DFT results

formula & functional & minimum bond length from adsorbed-species zirconium to surface silicon [Å] & nearest-neighbor distance from adsorbate Zr to surface Zr [Å] & minimum bond length from adsorbed-species chlorine to surface zirconium [Å] & largest Zr-C bond length inside the adsorbate [Å] & d(C–C) in the adsorbate [Å] & adsorbate Zr–Cl bond length [Å] \\
\hline
ZrCpCl adsorbed on Si-terminated ZrSi2(021) (axes c < a < b) & rev-vdW-DF2 & 2.62 & 3.38 & 2.71 & 2.53 & 1.42 & 2.51 \\